Relaxed structures from a DFT study of C2H4 adsorbed on bare monoclinic HfO2(001)

They can include metastable forms and reference structures, such as a clean host or a free molecule. Learned potentials proposed many of the starting structures, and made any amorphous part.

A slab (C2H4Hf32O64), relaxed in r2SCAN+rVV10 with the first 24 atoms held:
102
Lattice="10.179 0 0 0 10.3684 0 0 0 31" pbc="T T F"
O 4.043 3.686 5
O 9.132 3.686 5
O 4.043 8.87 5
O 9.132 8.87 5
O 1.29 1.035 5.263
O 6.38 1.035 5.263
O 1.29 6.219 5.263
O 6.38 6.219 5.263
Hf 2.806 4.949 5.895
Hf 7.896 4.949 5.895
Hf 2.806 10.133 5.895
Hf 7.896 10.133 5.895
Hf 0.106 2.399 6.099
Hf 5.196 2.399 6.099
Hf 0.106 7.583 6.099
Hf 5.196 7.583 6.099
O 1.55 3.67 6.667
O 6.64 3.67 6.667
O 1.55 8.854 6.667
O 6.64 8.854 6.667
O 3.633 1.3 6.998
O 8.723 1.3 6.998
O 3.633 6.484 6.998
O 8.723 6.484 6.998
O 3.931 3.97 7.566
O 9.012 3.963 7.608
O 3.927 9.142 7.586
O 9.013 9.159 7.599
O 0.875 1.591 7.985
O 5.968 1.595 7.974
O 0.875 6.775 7.997
O 5.964 6.786 7.984
Hf 2.478 2.801 8.45
Hf 7.549 2.812 8.482
Hf 2.463 7.998 8.474
Hf 7.555 7.994 8.471
Hf 4.768 0.218 8.807
Hf 9.818 0.253 8.824
Hf 4.738 5.422 8.809
Hf 9.842 5.41 8.834
O 1.206 4.125 9.319
O 6.335 4.201 9.285
O 6.322 9.333 9.315
O 1.213 9.364 9.295
O 3.217 1.302 9.699
O 8.281 1.315 9.718
O 3.175 6.488 9.732
O 8.288 6.497 9.727
O 3.606 3.853 10.114
O 3.567 9.017 10.189
O 8.672 9.04 10.217
O 8.693 3.872 10.252
O 5.599 1.014 10.598
O 0.476 1.05 10.682
O 0.447 6.17 10.682
O 5.529 6.198 10.654
Hf 2.059 4.913 11.106
Hf 7.14 4.992 11.113
Hf 2.038 10.115 11.086
Hf 7.146 10.15 11.135
Hf 4.382 2.406 11.386
Hf 9.48 2.443 11.53
Hf 4.269 7.523 11.502
Hf 9.397 7.556 11.474
O 5.993 3.558 11.89
O 0.772 8.805 11.949
O 5.777 8.885 11.985
O 0.852 3.65 12.095
O 2.879 1.249 12.279
O 8.017 1.27 12.336
O 7.818 6.536 12.328
O 2.771 6.363 12.369
O 3.325 3.818 12.715
O 3.107 9.061 12.864
O 8.173 9.137 12.92
O 8.228 3.999 13.019
O 5.279 1.511 13.2
O 5.107 6.729 13.31
O 0.164 1.652 13.436
O 0.049 6.745 13.354
Hf 1.963 2.522 13.716
Hf 6.641 2.852 13.826
Hf 6.603 7.973 13.784
Hf 4.163 0.076 13.94
Hf 1.506 8.056 13.86
Hf 9.012 0.311 14.045
Hf 3.772 5.384 14.09
Hf 8.875 5.585 14.155
O 5.42 4.188 14.62
O 0.305 9.398 14.693
O 5.557 9.323 14.772
O 2.89 1.202 14.899
O 7.76 1.545 14.942
O 2.128 4.182 14.939
O 2.723 6.908 14.936
O 7.66 6.803 15.011
H 9.684 3.355 15.639
C 9.978 4.413 15.765
C 1.284 4.489 16.092
H 1.561 5.494 16.414
H 9.45 4.715 16.685
H 1.578 3.78 16.873

A slab (C2H4Hf32O64), relaxed in r2SCAN+rVV10 with the first 24 atoms held:
102
Lattice="10.179 0 0 0 10.3684 0 0 0 31" pbc="T T F"
O 4.043 3.686 5
O 9.132 3.686 5
O 4.043 8.87 5
O 9.132 8.87 5
O 1.29 1.035 5.263
O 6.38 1.035 5.263
O 1.29 6.219 5.263
O 6.38 6.219 5.263
Hf 2.806 4.949 5.895
Hf 7.896 4.949 5.895
Hf 2.806 10.133 5.895
Hf 7.896 10.133 5.895
Hf 0.106 2.399 6.099
Hf 5.196 2.399 6.099
Hf 0.106 7.583 6.099
Hf 5.196 7.583 6.099
O 1.55 3.67 6.667
O 6.64 3.67 6.667
O 1.55 8.854 6.667
O 6.64 8.854 6.667
O 3.633 1.3 6.998
O 8.723 1.3 6.998
O 3.633 6.484 6.998
O 8.723 6.484 6.998
O 3.934 3.971 7.552
O 9.015 3.963 7.611
O 3.927 9.14 7.587
O 9.014 9.161 7.599
O 0.872 1.594 7.989
O 5.967 1.593 7.972
O 0.872 6.777 8.003
O 5.964 6.786 7.985
Hf 2.483 2.801 8.444
Hf 7.557 2.798 8.476
Hf 2.462 8.002 8.479
Hf 7.557 7.991 8.468
Hf 4.771 0.212 8.809
Hf 9.822 0.252 8.828
Hf 4.731 5.421 8.8
Hf 9.846 5.407 8.844
O 1.212 4.129 9.318
O 6.341 4.204 9.266
O 6.328 9.329 9.312
O 1.214 9.367 9.297
O 3.215 1.295 9.696
O 8.272 1.296 9.71
O 3.169 6.481 9.739
O 8.281 6.496 9.742
O 3.619 3.846 10.073
O 3.564 9.009 10.191
O 8.678 9.031 10.214
O 8.697 3.862 10.256
O 5.605 1.008 10.59
O 0.472 1.046 10.698
O 0.442 6.172 10.695
O 5.521 6.189 10.659
Hf 2.089 4.92 11.1
Hf 7.123 4.971 11.076
Hf 2.046 10.116 11.095
Hf 7.157 10.161 11.127
Hf 4.38 2.403 11.371
Hf 4.255 7.511 11.527
Hf 9.404 7.567 11.471
Hf 9.509 2.456 11.559
O 6.033 3.525 11.867
O 0.76 8.792 11.942
O 5.764 8.9 11.974
O 0.873 3.67 12.092
O 2.897 1.243 12.277
O 8.027 1.274 12.337
O 2.73 6.377 12.395
O 7.823 6.492 12.363
O 3.38 3.842 12.628
O 3.086 9.064 12.854
O 8.156 9.139 12.913
O 8.259 3.977 13.057
O 5.274 1.52 13.194
O 5.082 6.767 13.322
O 0.025 6.724 13.411
O 0.153 1.714 13.474
Hf 1.995 2.619 13.741
Hf 6.648 2.834 13.817
Hf 6.503 8.075 13.793
Hf 4.098 0.126 13.926
Hf 1.517 8.043 13.865
Hf 9.037 0.322 14.036
Hf 8.705 5.694 14.06
Hf 3.708 5.338 14.151
O 5.472 4.201 14.61
O 0.308 9.401 14.683
O 5.49 9.389 14.802
O 2.866 1.222 14.91
O 2.242 4.158 14.896
O 7.784 1.55 14.957
O 2.716 6.944 14.96
O 7.596 6.912 15.019
H 9.378 3.258 15.647
C 9.541 4.235 16.103
H 0.381 4.627 16.092
C 8.531 4.848 16.736
H 7.533 4.418 16.771
H 8.662 5.795 17.245

A slab (C2H4Hf32O64), relaxed in r2SCAN+rVV10 with the first 24 atoms held:
102
Lattice="10.179 0 0 0 10.3684 0 0 0 31" pbc="T T F"
O 4.043 3.686 5
O 9.132 3.686 5
O 4.043 8.87 5
O 9.132 8.87 5
O 1.29 1.035 5.263
O 6.38 1.035 5.263
O 1.29 6.219 5.263
O 6.38 6.219 5.263
Hf 2.806 4.949 5.895
Hf 7.896 4.949 5.895
Hf 2.806 10.133 5.895
Hf 7.896 10.133 5.895
Hf 0.106 2.399 6.099
Hf 5.196 2.399 6.099
Hf 0.106 7.583 6.099
Hf 5.196 7.583 6.099
O 1.55 3.67 6.667
O 6.64 3.67 6.667
O 1.55 8.854 6.667
O 6.64 8.854 6.667
O 3.633 1.3 6.998
O 8.723 1.3 6.998
O 3.633 6.484 6.998
O 8.723 6.484 6.998
O 3.932 3.97 7.565
O 9.011 3.962 7.612
O 3.927 9.142 7.586
O 9.012 9.16 7.6
O 0.876 1.589 7.984
O 5.97 1.594 7.973
O 0.876 6.774 7.995
O 5.964 6.785 7.984
Hf 2.48 2.799 8.449
Hf 7.547 2.812 8.485
Hf 2.464 7.998 8.473
Hf 7.554 7.995 8.472
Hf 4.769 0.218 8.807
Hf 9.817 0.255 8.824
Hf 4.736 5.423 8.808
Hf 9.845 5.41 8.834
O 1.207 4.123 9.317
O 6.333 4.201 9.288
O 6.319 9.329 9.32
O 1.21 9.362 9.293
O 3.221 1.302 9.694
O 8.284 1.319 9.721
O 3.174 6.487 9.733
O 8.288 6.498 9.726
O 3.61 3.854 10.11
O 3.564 9.014 10.188
O 8.669 9.044 10.217
O 8.69 3.876 10.265
O 5.606 1.019 10.595
O 0.477 1.049 10.681
O 0.45 6.168 10.678
O 5.529 6.204 10.653
Hf 2.059 4.905 11.106
Hf 7.137 5.001 11.112
Hf 2.036 10.11 11.082
Hf 7.143 10.146 11.14
Hf 4.396 2.413 11.385
Hf 9.478 2.437 11.533
Hf 4.259 7.52 11.506
Hf 9.399 7.554 11.471
O 6.008 3.565 11.903
O 0.767 8.812 11.95
O 5.76 8.894 11.995
O 0.858 3.635 12.088
O 2.896 1.239 12.265
O 8.016 1.264 12.34
O 7.818 6.534 12.33
O 2.763 6.357 12.372
O 3.328 3.814 12.705
O 3.101 9.049 12.866
O 8.163 9.134 12.921
O 8.25 3.988 13.073
O 5.286 1.514 13.2
O 5.096 6.721 13.313
O 0.043 6.757 13.33
O 0.159 1.645 13.44
Hf 1.974 2.488 13.696
Hf 6.637 2.86 13.846
Hf 6.6 7.962 13.783
Hf 4.183 0.059 13.925
Hf 1.497 8.055 13.867
Hf 9.002 0.309 14.05
Hf 3.752 5.381 14.097
Hf 8.889 5.596 14.169
O 5.398 4.183 14.634
O 0.29 9.393 14.7
O 5.565 9.313 14.779
O 2.9 1.171 14.886
O 2.112 4.147 14.9
O 2.699 6.893 14.947
O 7.756 1.546 14.953
O 7.649 6.793 15.012
C 10.14 4.932 15.924
C 1.239 4.135 16.073
H 0.995 3.08 16.275
H 0.142 5.962 16.287
H 9.414 4.525 16.645
H 1.858 4.473 16.908
